Task: estimate the r2SCAN+rVV10 result for Rb3Tl2InCl6 (C2/m).
Answer: electron DOS effective mass 0.50 m_0, electron effective density of states (Nc) at room temperature 8.8e+18 per cm³, energy distance from the lowest conduction band to the next 0.54 eV, hole effective mass 7.6 m_0, mdh* 7.2 m_0 and effective density of states at the valence band edge at room temperature 4.8e+20 per cm³

In experiments on K2TiF6 (P-3m1), the density is 2.992 g/cm³ (293 K).
Task: estimate the r²SCAN result for K2TiF6 (P-3m1).
Answer: modulus of elasticity in shear 17.0 GPa, elastic modulus 43.7 GPa, Poisson ratio 0.29, D_calc 3.08 g/cm³, bulk modulus 33.7 GPa and elastic anisotropy index Aᵁ 0.43

Task: estimate the r²SCAN result for Ga₃Cu₄PdY₂ (P4̄m2, no. 115).
Answer: Ga 4s orbital occupancy per atom 1.3, DOS-weighted average of E − EF over occupied Ga 4s states -6.76 eV, Ga 4p orbital occupancy per atom 2.6 and DOS-weighted average of E − EF over occupied Ga 4p states -2.80 eV

Task: estimate the r2SCAN+rVV10 result for ordered Mg₀.₅Hg₀.₅Te (P4̄m2, no. 115).
Answer: mh* (ab plane) 0.62 m_0 and c-axis hole mass mh,c 0.76 m_0

Task: estimate the r2SCAN+rVV10 result for KLiOsBr6 (P-31c).
Answer: electron DOS effective mass 7.0 m_0, electron effective density of states (Nc) at room temperature 4.7e+20 per cm³, energy separation to the next conduction band of the same spin 0.00 eV, absolute energy difference between the majority- and minority-spin conduction band edges 1.69 eV, hole effective mass 7.0 m_0 and mdh* 7.1 m_0

Task: estimate the r²SCAN result for SrScAu (P4/nmm).
Answer: average Bader charge of Sr 1.27 e, average Bader charge of Sc 1.43 e and average Bader charge of Au -2.71 e

Task: estimate the r2SCAN+rVV10 result for ordered Cs₃OBr₀.₅Cl₀.₅ (R3, no. 146).
Answer: mh* (ab plane) 2.2 m_0 and c-axis hole mass mh,c 2.4 m_0

Task: estimate the r2SCAN+rVV10 result for C₁₆H₁₆NO₂Ru (P1̄, no. 2).
Answer: mean Bader basin volume V_Bader of N 16.0 Å³, mean Bader basin volume V_Bader of H 6.4 Å³, mean Bader basin volume V_Bader of Ru 14.6 Å³, mean Bader basin volume V_Bader of C 9.8 Å³ and mean Bader basin volume V_Bader of O 18.8 Å³